Computed values

NbNiB2 (Pnma) by r2SCAN → field gradient Vzz (Nb) -3.02 ×10²¹ V/m², field gradient's asymmetry (Nb) 0.67, quadrupole coupling size (Nb) 23.4 MHz, highest NQR line (Nb) 3.75 MHz, field gradient Vzz (Ni) -2.43 ×10²¹ V/m², field gradient's asymmetry (Ni) 0.98
Zr4NbRh3 (P4/mmm) by r2SCAN → field gradient Vzz (Nb) 10.3 ×10²¹ V/m², field gradient's asymmetry (Nb) 0.00, quadrupole coupling size (Nb) 79.3 MHz, highest NQR line (Nb) 13.2 MHz
Sr2PtAu3Ga4 (P-4m2) by r2SCAN → field gradient Vzz (Sr) 0.92 ×10²¹ V/m², field gradient's asymmetry (Sr) 0.31, quadrupole coupling size (Sr) 6.82 MHz, highest NQR line (Sr) 1.13 MHz
LaMn2GeP (I4mm) by r2SCAN → field gradient Vzz (P) 4.49 ×10²¹ V/m², field gradient's asymmetry (P) 0.00